Calculated properties

## bare W(110), band of the antisymmetric W-C stretch of C bonded to O, Ru and three W (one mode per cell) at the reacting site after the step Ru(dmbd)(CO)3 → Ru(dmbd)(CO)2* + CO* (dmbd = 2,3-dimethylbutadiene), 1.1 nm² cell
rev-vdW-DF2 results
remark: such values missed their lab check in r2SCAN+rVV10; the product may have lower forms
wave number (harmonic): 456 cm⁻¹

## reaction MoO(Cp)* → Mo(Cp)* + O* on Mo(110)
harmonic transition-state theory on optB88-vdW//rev-vdW-DF2 results
remark: the same calculation in rev-vdW-DF2 missed its lab check on barriers; an adsorbate's ring lies on the surface, and has nearly left its metal; the barrier may be too low, as DFT didn't follow the whole path
300 °C reverse rate constant per site at unit coverages, log10(k/s⁻¹): 6.7

## HfO2 (Pca21), F on O's site next to Si on Hf's site, charge +1, at a 3-fold site of O, C1 symmetry, atom: the defect's Si, with 4 O and 1 Hf as neighbours
DFT-r2SCAN results
single-atom spring constant k_max along the stiffest direction with all other atoms clamped: 53.4 eV/Å²
on-site force constant along the intermediate principal axis (all other atoms fixed): 43.6 eV/Å²
on-site force constant along the softest direction (all other atoms fixed): 27.7 eV/Å²

## reaction Al(CH3)3* → Al(CH3)2* + CH3* on Al-terminated RuAl(100) precovered with 2.5 (EtCp) per nm², 1.61 nm² surface supercell
harmonic transition-state theory on RPBE//rev-vdW-DF2 results
remark: the barrier may be far too high, as the path may not begin at the reactant's lowest pose; the saddle has no imaginary mode on a rigid slab; the layer rearranges into a higher form than its reference, and a lower one may exist; the search may have missed a lower arrangement of the layer; the reactant is unbound in this method, so this means little
log10 of the rate constant of the forward reaction in s⁻¹ at 200 °C: -10.1
log10 of the rate constant of the forward reaction in s⁻¹ at 300 °C: -6.6
log10 of the rate constant of the forward reaction in s⁻¹ at 400 °C: -4.1

## ZnSe (F-43m) with N on 1.56% of the Se sites (3.4×10²⁰ cm⁻³), periodic array of neutral dopants, at the undoped r2SCAN lattice, no spin-orbit coupling
TASK on r²SCAN geometries results
remark: the same calculation in HSE06 missed its lab check
computed host band gap change from the same number of free holes alone (jellium countercharge, no dopant atoms): 0.012 eV
optical band gap widening (undoped host, same hole concentration, jellium background): 0.184 eV
optical effective mass of the undoped host with the same number of holes in a jellium background: 0.682 m_e
unscreened plasma energy of the pristine host with as many holes and a uniform compensating background charge: 0.833 eV

## IGZO (P2/m), pair made of a vacant Zn site and Ga-site Al, no cation disorder, net spin moment per supercell 1 μB in charge state +1 and 0 μB in charge state 0
DFT-HSE06 results
remark: one charge is never the lowest (negative U); the carrier changes its orbital on the way; such barriers missed their lab check, and real ones can be far lower
classical barrier for electron capture at charge state +1 (configuration-coordinate diagram): 0.00 eV
Marcus-theory energy barrier to electron capture, initial charge +1: 0.02 eV
Marcus barrier for hole capture in charge state 0: 0.00 eV

## α-phase Al2O3(0001) surface after hydroxylation, with an areal density of bridging OH of 15.3 nm⁻², reaction O-H* + Ga2Cl6 → O-Ga2Cl5* + HCl (first ligand exchange), surface cell area 1.37 nm²
HSE06-D3(BJ)//r²SCAN+rVV10 results
remark: r2SCAN+rVV10 missed its lab check on barriers; a barrierless path may exist; a higher saddle may lie on the way; other bonds change too; the path ends above the lowest product, and the step's own rise may be far lower
overall reaction barrier, maximum energy rise from any state to a subsequent state, including product desorption: 1.44 eV

## adsorbed S atom on TaSi2(10-12) with Si termination, lowest-energy site at a coverage of 1.0 S/nm²
rev-vdW-DF2 results
remark: this method missed its lab check on pure metals
sulfur chemisorption energy (gas reference: H2S minus H2, exothermic negative): -2.26 eV

## amorphous In-Zn oxide (In:Zn = 1:3), In atom (with a share of the trapped electrons; neighbours O at 2.14, 2.16, 2.17 and 2.22 Å; nearest metal In at 2.93 Å; 1.98 Å from the defect) at an O vacancy (charge 0; the missing O was bonded to 2 In and 1 Zn; nearest metals In at 2.0 Å, In at 2.1 Å, Zn at 2.6 Å, Zn at 2.8 Å and Zn at 3.4 Å)
HSE06 on r²SCAN geometries results
remark: such values missed their lab check, which had only other elements; a learned potential made the glass; it may ionize in a larger cell
¹¹⁵In quadrupolar coupling constant C_Q: 170 MHz
asymmetry ηQ of the quadrupole coupling tensor: 0.70

## gallium(III) nitride, pair made of N-site P and Ga-site Fe, charge 0, spin 5/2, about C3v symmetry, nucleus: Fe with 3 N at 1.95 Å and 1 P at 2.25 Å, part of the defect and with the most spin
DFT-HSE06 results
remark: transition-metal guests' couplings missed their lab check; the orbital term is left out, and may be large
A_iso(⁵⁷Fe): -13.4 MHz
anisotropic ⁵⁷Fe hyperfine coupling constant b (A∥ = a + 2b): -0.49 MHz

## non-crystalline SiO2 with F, in reconstructed form, one impact of a neutral 5 eV O atom, normal incidence, impact line 0.56 Å from a F atom 1.4 Å below the top and 0.92 Å from a Si atom 2.3 Å below the top, slab at 0 K
RPBE on r²SCAN geometries results
remark: not checked against measurements; one trajectory, not a mean; a learned potential made the glass
energy of the relaxed slab containing the O, plus the ejecta at rest, minus that of the untouched slab and the free projectile: -0.24 eV

## aqueous-phase oxidation of Al(OH)2(H2O)-PH2 (a model cluster for AlP) with H2O2 at the Al-P bond, 3 additional explicit water molecules, 1 M etchant, stepwise oxidation
PBE0-D3(BJ)/SMD//B3LYP-D4 results
remark: this method missed its lab check; includes the metal's uptake of water; the metal may hold too few waters
Gibbs free energy of the reactant complex relative to the separated reactants at 25 °C: -17.1 kJ/mol
free energy of TS1 (H transfer) relative to isolated reactants at 25 °C: 20.0 kJ/mol
relative Gibbs free energy of INT1 vs. separated reactants (bond intact, no new non-water group on the metal, 25 °C): -23.4 kJ/mol
ΔG‡(TS2) with respect to the separated reactants for Al–O bond formation at 25 °C: -16.3 kJ/mol
G_rel of intermediate 2 after coordination of a new non-water ligand to the metal and before bond cleavage (25 °C, reference: separated reactants): -27.4 kJ/mol
G_rel of the 3rd TS (2 H transfers, T = 25 °C, separated reactants as reference): -10.9 kJ/mol

## amorphous La2O3 with one added Rh atom, q = +3, midgap Fermi level, mean over the most stable site in each supercell
DFT-r2SCAN results
remark: not checked against measurements; a learned potential made the glass; the glass settled further in some cells
solution energy relative to bulk Rh: 2.71 eV
solution energy relative to a free rhodium atom: -2.70 eV

## molybdenum disilicide (I4/mmm), unsupported 1.13-nm-thick nanosheet with (110) faces, made, 5-atomic-layer slab, ordered Cl adsorption on the top side at a coverage of 5.6 × 10¹⁴ atoms/cm², conduction along [1-1-1] at 300 K
DFT-r2SCAN results
remark: not checked against measurements
ballistic conductance per unit width at E − EF = -0.2 eV: 5.68 G₀/nm
ballistic conductance per unit width at E − EF = -0.1 eV: 4.92 G₀/nm
ballistic conductance per unit width at E − EF = +0.1 eV: 5.42 G₀/nm
ballistic conductance per unit width at E − EF = +0.2 eV: 4.96 G₀/nm

## a-GaZnO (Ga:Zn = 1:2), Zn atom (bonded to 5 O; 3.12 Å from the defect) at an O vacancy holding two H (charge 0; as two H on metals; the missing O was bonded to 1 Ga and 3 Zn; nearest metals Zn at 2.0 Å, Ga at 2.2 Å, Zn at 2.3 Å, Zn at 2.3 Å and Ga at 3.3 Å)
LAK on r²SCAN geometries results
remark: such values missed their lab check; a learned potential made the glass
nuclear quadrupole coupling constant C_Q of ⁶⁷Zn: 12.1 MHz

## c-indium sesquioxide, pair made of In-site Zn and O-site N, charge +2, spin 1, on the In site with 6 O at a mean 2.19 Å, about C1 symmetry, nucleus: In with 5 O at 2.10 to 2.17 Å, 2.64 Å from the atom with the most spin
r²SCAN on HSE06 geometries results
e²Qq/h of ¹¹⁵In: 208 MHz
Voronoi spin population of the atom: 0.016 electrons

## a-GaZnO (Ga:Zn = 5:1), Ga atom (bonded to 5 O; to 4 O without the defect; 2.59 Å from the defect) at interstitial H (charge -1; as a hydroxyl; nearest metals Ga at 2.4 Å, Ga at 2.6 Å, Zn at 2.6 Å, Ga at 2.7 Å and Zn at 2.9 Å)
HSE06 on r²SCAN geometries results
remark: such values missed their lab check; a learned potential made the glass; metals trap two of the electrons; includes a lasting rearrangement of the glass
⁷¹Ga quadrupolar coupling constant C_Q: 27.3 MHz

## HZO (Cmmm), Hf-site Pd
G₀W₀@r²SCAN + r²SCAN relaxation energies results
remark: less sure for a partly filled d or f shell; a charge may not be stable; the host's gap may be too narrow; not converged with the cell's size; not checked against measurements
acceptor ionization energy (0/−): 2.44 eV

## substitutionally Th-doped Σ5 (310)[001] symmetric tilt GB in fcc Ir, 1 Th per 0.23 nm² of GB, tension ⊥ GB, 0 K, fixed lateral cell, 44-site bicrystal, min. lateral size 3.9 Å, GB–GB distance 14 Å
DFT-PBEsol results
remark: not checked against measurements
relative change in ideal tensile strength, (σ_max − σ_max(clean GB))/σ_max(clean GB): -30.9 %

## a-InGaO (In:Ga = 1:2), O atom (bonded to 2 In and 1 Ga; to 1 In and 2 Ga without the defect; 2.37 Å from the defect) at an O vacancy (charge +2; the missing O was bonded to 2 In and 1 Ga; nearest metals Ga at 2.1 Å, In at 2.2 Å, In at 2.4 Å, Ga at 2.9 Å and Ga at 3.4 Å)
DFT-r2SCAN results
remark: such values missed their lab check; a learned potential made the glass
¹⁷O QCC (C_Q): 5.98 MHz
asymmetry ηQ of the quadrupole coupling tensor: 0.60

## reaction Al(N(CH3)2)2(iPr-amd)* → Al(N(CH3)2)(iPr-amd)* + N(CH3)2* on Al/Cu-terminated η2-CuAl(001) (axes b < c < a), iPr-amd: N,N'-diisopropylacetamidinate
rev-vdW-DF2 results
r(Al···N) of the scissile bond in the transition structure: 2.71 angstrom
imaginary frequency of the transition state (magnitude, rigid slab): 59 cm⁻¹
transition-state net Bader charge of the adsorbate: -0.55 e
ZPE correction to the forward barrier: -0.05 eV

## amorphous In-Ga oxide (In:Ga = 1:1), O atom (bonded to 2 In and 2 Ga; to 1 In and 2 Ga without the defect; 3.20 Å from the defect) at an O vacancy (charge +2; the missing O was bonded to 1 In and 2 Ga; nearest metals Ga at 1.9 Å, Ga at 2.1 Å, In at 2.4 Å, In at 3.4 Å and In at 3.6 Å)
LAK on r²SCAN geometries results
remark: such values missed their lab check; a learned potential made the glass; the sign means little, as η is near 1
¹⁷O QCC (C_Q): -4.13 MHz

## hexagonal lanthanum(III) oxide, pair made of a vacant O site and La-site Al, charge +2, at a 6-fold site of O, 4-fold site of O and a 4-fold site of O, C1 symmetry, local vibrational mode: the highest of 4
DFT-r2SCAN results
remark: its lab check passed, but had no case like this
wave number within the harmonic approximation: 664 cm⁻¹

## H/Si(111) (initially one H atop each surface Si) with 0.9 × 10¹⁴ cm⁻² of the H replaced by Br, recoil ejection of SiBr from the surface, 1.15 nm² cell, 0 K, initial velocity along the outward normal given to the whole SiBr unit, which is anchored by 3 Si-Si bonds and whose Si sits 2.26 Å below the top atom
HSE06 on r²SCAN geometries results
remark: the same calculation in r2SCAN missed its lab check on differences between elements' cohesive energies
frozen-fragment dissociation energy for loss of neutral SiBr: 6.43 eV

## cadmium selenide (P63mc), wurtzite, uniaxial tension along [0001], all other stress components relaxed
HSE06 on r²SCAN geometries results
remark: on a coarse k-mesh that may miss the band edges
band gap at the r2SCAN maximum stress: 0.83 eV

## 2H-CdSe (P6₃mc) doped with In at 6.25% of the Cd sites (1.1×10²¹ In per cm³), periodic doping, neutral charge state, lattice vectors held at pristine r2SCAN+rVV10 values, SOC off
HSE06 on r²SCAN geometries results
remark: not checked against measurements
rigid-band EF − E_CBM of the pure host at equal electron concentration: 1.535 eV
Fermi-level density of states N(EF) for the same number of electrons in rigid host bands: 2e+21 per eV per cm³

## orthorhombic antimony(III) sulfide, Sb-site Nb, Wyckoff position 4c, coordinated by 5 S at an average distance of 2.70 Å
r²SCAN+rVV10 results
remark: the spin is unsure
unpaired electron number in the q = +2 state: 0.0
unpaired electron number in the q = +1 state: 1
unpaired electron number in the q = 0 state: 2
unpaired electron number in the q = -2 state: 2
unpaired electron number in the q = -4 state: 2
Nb site-projected magnetic moment inside the PAW augmentation sphere, defect charge +1: 0.69 μB

## bare Al(111), band of the Al-O stretch of O bonded to Al and Mo (mixed with the Mo-O stretch of O bonded to Al and Mo; the lower in wavenumber of 2 such; one mode per cell) at the reacting site after the step MoO2Cl2 → MoO2Cl* + Cl*, 1.1 nm² cell
r²SCAN+rVV10 results
remark: not checked against measurements; this method's intensities are noisy here, and weak ones by twofold or more; the product may have lower forms
absolute IR intensity A per cell (E-field perpendicular to the surface): 0.8 km/mol

## pristine Rh(111), ordered monolayer of the phosphonic acid C4H11O3P (R-PO(OH)2 → RPO3H* + ½ H2, R = butyl)
optB88-vdW on rev-vdW-DF2 geometries results
remark: this kind of calculation missed its lab check
most stable coverage by energy per molecule (among 3.22, 4.02 and 4.6): 3.22 molecules/nm²

## Al3Ir (P63/mmc), cleavage along the (11-20) plane, Na3As-type phase, cut through a 2.13 Å interlayer gap, Ir and Al atoms in the outermost plane of each half
DFT-r2SCAN results
surface broken bond density Db: 42.0 per nm²
longitudinal modulus along the plane normal: 272 GPa

## 2H-MoTe2 (P63/mmc) with Os on 4.17% of the Mo sites (5.4×10²⁰ cm⁻³), bulk layered crystal, periodic array of neutral dopants, at the undoped r2SCAN+rVV10 lattice, site symmetry mm2, no spin-orbit coupling
LAK on r²SCAN+rVV10 geometries results
remark: not checked against measurements
VBM energy of the doped crystal relative to the pristine VBM, after alignment at the host cores: -0.054 eV
retained spectral weight at the valence band maximum (VBM): 91 %
VBM weight on Os: 2.7 %
ΔE_CBM (doped minus undoped, host cores aligned): 0.002 eV
Bloch spectral weight of the CB edge: 76 %
Os share of the CB edge: 4.6 %

## gas-phase ion-pair formation e⁻ + Co(CO)2(NO)(py) → Co(CO)2(py)⁺ + NO⁻ + e⁻, py: pyridine
B2GP-PLYP-D3(BJ)//ωB97X-D3(BJ) results
remark: not checked against measurements
thermodynamic threshold (T = 0 K): 7.15 eV